Calculations on orthorhombic TiTaSi (space group Fddd) with r²SCAN yield an atomic volume of 15.8 Å^3/atom.
Calculations on Fm-3m CaF2(111) on R-3 MgPdF6(0001) with r2SCAN+rVV10 yield an interfacial work of separation of 0.433 J/m2, a minimum distance across the interface d_min of 1.98 Å and an interfacial dipole of -1.98 eV.
With r2SCAN+rVV10, we obtain for P-3m1 barium magnesium niobate (0001)/P63/mmc tungsten diselenide (0001) an interfacial work of separation of 0.458 J/m2, a minimum distance across the interface d_min of 3.03 Å and an interfacial dipole of -0.310 eV.
Calculations on F-43m CdTe(110) on P21/c LaVO4(001) with r2SCAN+rVV10 with HSE06 band edges yield a valence-band offset (CdTe minus LaVO4) of 3.19 eV and a conduction-band offset (CdTe minus LaVO4) of -0.633 eV.